At the r2SCAN+rVV10 level, rhombohedral Co1 La2 Si1 [No. 160] shows a maximum magnetic moment on an individual atom of 0.82 μB, a magnetic polarization J of 0.00 T, an absolute spin polarisation at the Fermi level of 0.00 % and an E(lowest non-FM order) − E(FM) of -9 meV per magnetic atom. At the HSE06 level, LiMg7V15AsO32 [Cm] shows a computed band-gap energy of 1.79 eV. At the r2SCAN level, YPd5Ag2Hg2 [Cmmm] shows a V/N of 17.6 A^3/atom. According to r2SCAN+U, tetragonal Ba2 Cu1 Ir1 O6 [No. 87] has a V/N of 13.3 A^3/atom.